Si₃N₄ on the polar planes of GaN, N vacancy (charge -1; 3.7 Å into the amorphous Si3N4 from the interface at the Ga face (0001) of GaN; nearest its centre are Si at 0.8 Å, Si at 1.9 Å and Si at 2.1 Å) in a stack / PBEsol on HSE06 geometries (remark: atoms' shifts narrowly missed their lab check; one small model of the interface; includes a wider rearrangement of the stack; atoms move off their sites) / initial-state N 1s binding-energy shift caused by the defect (one atom 2.7 Å from the defect's centre): -0.84 eV / initial-state Si 2p binding-energy shift caused by the defect (one atom 2.8 Å from the defect's centre): -0.84 eV / initial-state N 1s binding-energy shift caused by the defect (one atom 2.8 Å from the defect's centre): -0.55 eV / initial-state N 1s binding-energy shift caused by the defect (one atom 3.0 Å from the defect's centre, the lower in value of 2 sorts there): -0.48 eV / initial-state N 1s binding-energy shift caused by the defect (one atom 3.0 Å from the defect's centre, the higher in value of 2 sorts there): -0.11 eV / initial-state Si 2p binding-energy shift caused by the defect (one atom 3.3 Å from the defect's centre, the lower in value of 2 sorts there): -0.72 eV
Cl substituting for Si at the coincidence interface of B20 CoSi(001) with bcc Ta(110), in place of silicon at 0.7 Å from the interface, solute coverage of one atom per 1.15 nm², 6 surface cells matched to 15, twisted by 1°, tantalum under 2.7% and -3.2% strain / r2SCAN (remark: not checked against measurements; an idealized interface, with no sites tried inside the Ta; the host has moments that may be an artifact; the interface was relaxed in a higher electronic state) / segregation energy from a substitutional site in bulk CoSi (negative if bound): -2.38 eV
alpha-cristobalite SiO₂ (101) surface carrying 4.9 × 10¹⁴ single silanols/cm², band of the symmetric Si-O stretch of O bonded to C and Si (mixed with the motion of the slab's own bonds; the lower in wavenumber of 2 such; one mode per cell) at the reacting site after the step O-H* + SiPh(OMe)3 → O-SiPh(OMe)2* + MeOH, simulation cell of 1.6 nm² / PBEsol (remark: such values missed their lab check in r2SCAN+rVV10; the product may have lower forms; less sure, as it couples to atoms that were held) / harmonic wavenumber: 636 cm-1
TiN (100), bare, full inhibitor layer of diethyl sulfide (bound by Et2S → C2H5S* + C2H5*), 1.78 nm² supercell, coverage of 2.2 molecules/nm² / r²SCAN+rVV10 / diameter of the widest opening once the most weakly held molecule is removed: 4.2 Å / fraction of the surface covered by the molecules' van der Waals spheres: 0.86 / diameter of the widest opening: 1.8 Å / mean height of the molecules' top atoms above the surface: 4.5 Å